formula & system & theory & remark & infrared (IR) absorption intensity lost per simulation cell, as for one line of the same height [km/mol] \\
\hline
α-cristobalite SiO$_2$(101) with a single-silanol density of 4.9 nm⁻² & loss peak (mostly the O-H stretch of hydrogen-bonded OH bonded to Si and Ta) in the infrared difference spectrum (after less before, reacting groups only, field normal to the surface, 20 cm-1 line width) of the step Ta-O-H* + HfCl4 → Ta-O-HfCl3* + HCl (earlier: TaCl5 binds at O-H and loses Cl as HCl, then H2O replaces the grafted group's Cl with OH, releasing HCl (four times)), in-plane cell area of 1.6 nm² & r2SCAN+rVV10 & not checked against measurements; the product may have lower forms & 120 \\
β-Si$_3$N$_4$(10$\bar{1}$0) surface terminated with 4.5 NH$_2$ and 4.5 NH per nm² & loss peak (mostly the scissor of NH2 bonded to Si) in the infrared difference spectrum (after less before, reacting groups only, field normal to the surface, 20 cm-1 line width) of the step N-H* + HfCl4 → N-HfCl3* + HCl, in-plane cell area of 1.3 nm² & r2SCAN+rVV10 & not checked against measurements; the product may have lower forms & 81 \\
bare amorphous InGaZnO4 & loss peak (mostly the symmetric C-H stretch of CH3 bonded to Al; the higher in wavenumber of 2 such) in the infrared difference spectrum (after less before, reacting groups only, field normal to the surface, 20 cm-1 line width) of the step AlMe2* → AlMe* + Me* (earlier: AlMe3 monomer dissociates at its bond to Me), 1.2 nm² cell & r2SCAN+rVV10 & not checked against measurements; one small patch, and a learned potential made the glass; the product may have lower forms & 2.7 \\